First-principles data

r²SCAN+U gives Ba2ZrMoO6 (I4/mmm) a one-dimensional r.m.s. amplitude of vibration of barium atoms at 0 K of 0.036 Å, a one-dimensional r.m.s. amplitude of vibration of zirconium atoms at 0 K of 0.031 Å, a one-dimensional r.m.s. amplitude of vibration of molybdenum atoms at 0 K of 0.030 Å and a one-dimensional r.m.s. amplitude of vibration of oxygen atoms at 0 K of 0.060 Å.